F/Si(111) at −2% strain | VASP (PBE) (remark: counted from the hydrogen-terminated face) | induced surface stress: -0.420 N/m
⅓ H + ⅓ OH + ⅓ SH on Si(111) | PBEsol (remark: counted from the hydrogen-terminated face) | induced surface stress: 0.277 N/m
Si(111) with mixed Br/Cl/NC termination (1/3 ML each) | PBEsol (remark: counted from the hydrogen-terminated face) | induced surface stress: -0.253 N/m
Si(111) with mixed Br/CH$_3$/H termination (1/3 ML each) under −2% strain | VASP (PBE) (remark: counted from the hydrogen-terminated face) | induced surface stress: -0.0310 N/m
⅔ CH3 + ⅓ OH on Ge(111) at −1% strain | PBEsol (remark: counted from the hydrogen-terminated face) | induced surface stress: -0.0443 N/m
fluorine on the (111) surface of germanium | PBEsol (remark: counted from the hydrogen-terminated face) | induced surface stress: -0.922 N/m
H/OH-functionalized 3C-SiC(111) (Si face, H:OH = 2:1, ε = −0.5%) | PBEsol (remark: counted from the hydrogen-terminated face) | induced surface stress: 0.0262 N/m
C-terminated 3C-SiC(111) with 1/3 ML each of F, NC and P under +3% strain | PBEsol (remark: counted from the hydrogen-terminated face) | induced surface stress: -4.92 N/m